r2SCAN+rVV10 on rev-vdW-DF2 geometries gives an ordered monolayer of the phosphonic acid C12H11O3P (R-PO(OH)2 → RPO3H* + H*, R = biphenyl-4-yl, H* on a surface anion) on bare rutile SnO2(110) (4.66 molecules per nm², 2 per cell) (remark: not checked against measurements; sensitive to the slab's thickness; not every molecule is bonded to the surface; protons moved, so the layer isn't quite the equation's product) an average reaction energy per adsorbate (uncoated surface and gas as reference, negative = favourable) of -3.47 eV.
BEEF-vdW on rev-vdW-DF2 geometries gives an ordered monolayer of the phosphonic acid C18H39O3P (R-PO(OH)2 → RPO3H* + ½ H2, R = octadecyl) on bare (110) surface of NiAl (coverage 4.33 molecules nm⁻², 1 per surface cell) (remark: not checked against measurements) an average reaction energy per adsorbate (uncoated surface and gas as reference, negative = favourable) of -3.28 eV and a WF of the uncoated surface of 4.93 eV.